DFT results

crystal  functional  remark  energy of substitutional Mn above the most favourable Mn configuration there [eV]  energy of the Mn_Cu–v_Cu pair above the most favourable Mn configuration there [eV]  E(Mn interstitial or interstitialcy) − E(most stable Mn state there) [eV]
Mn diffusion along the Σ13 (510)[001] symmetric tilt grain boundary in fcc Cu  RPBE  the same calculation in r2SCAN missed its lab check  0.00  0.26  0.34